formula, space group, theory, formation energy per atom [eV per atom], measured
La2MgCoBi, "P4/mmm, tetragonal", r2SCAN+rVV10, -0.5, -
Ca8ZnGa2, "C2/m, monoclinic", DFT (r2SCAN), -0.3, -
Sr3Zn3Ga8, "Immm, orthorhombic", DFT (r2SCAN), -0.4, -
CoF3, "P4/mbm, tetragonal", r2SCAN+U, -2.1, "CoF3 (R-3c): formation enthalpy -790.36 kJ/mol (298.15 K, fluorination reaction calorimetry)"
Y3Co6Ge5, "Pmmn, orthorhombic", DFT (r2SCAN), -0.5, -
Nb2Pd, "P4/nmm, tetragonal", DFT (r2SCAN), -0.2, -
SrIrCu2, R-3m, DFT (r2SCAN), -0.1, -
Cu2MoO4(SeO3), "P21/c, monoclinic", r2SCAN+U+rVV10, -1.2, -
CsScUS5, "Cmcm, orthorhombic", r2SCAN+rVV10, -1.8, -
CoPuF6, "R-3, rhombohedral", r2SCAN+U, -3.3, -
Sr2LaNi4Ga2, "C2/m, monoclinic", DFT (r2SCAN), -0.3, -
PbNiIn2O6, "R3, rhombohedral", r2SCAN+U, -1.5, -
ordered Hf0.5Ti0.5Ni2, "F-43m, cubic", DFT (r2SCAN), -0.4, -
YPd8Au2, "C2/m, monoclinic", DFT (r2SCAN), -0.4, -
CsLiPuBr6, "P-31c, trigonal", r2SCAN+U, -1.7, -
Y5O4(TeO3)2Cl3, "C2/m, monoclinic", DFT (r2SCAN), -2.9, -
NaLiMgCl4, "Imma, orthorhombic", DFT (r2SCAN), -2.1, -
VCrMnRu, "F-43m, cubic", DFT (r2SCAN), -0.2, -
Hf2InSb3, P-4m2, DFT (r2SCAN), -0.4, -
CsAgCeCl6, "P-31c, trigonal", r2SCAN+rVV10, -2.0, -
Mg5ZrIr6, "Cmmm, orthorhombic", DFT (r2SCAN), -0.5, -
SrIr2, "P63/mmc, hexagonal", DFT (r2SCAN), -0.3, -
SiH2SeS, "P1, triclinic", r2SCAN+rVV10, -0.3, -
NiPdAu, "P4/nmm, tetragonal", DFT (r2SCAN), 0.0, -
Tl3Er2ScTe6, "C2/m, monoclinic", r2SCAN+rVV10, -1.2, -
C6H10N4O4, "P-1, triclinic", r2SCAN+rVV10, -0.5, -
Rb2MgPaSe4, "P2/m, monoclinic", r2SCAN+rVV10, -1.6, -
PdAuSb2, "P-3m1, trigonal", DFT (r2SCAN), -0.2, -
Ir2ZrGe, "Cmcm, orthorhombic", DFT (r2SCAN), -0.7, -
CaHg3, "P63/mmc, hexagonal", DFT (r2SCAN), -0.4, "formation enthalpy -180 kJ/mol (298 K, Knudsen effusion mass spectrometry)"
NiHg, "Pm-3m, cubic", DFT (r2SCAN), 0.2, -
ordered Ba0.5Ca0.5Pd, "R-3m, rhombohedral", DFT (r2SCAN), -0.5, -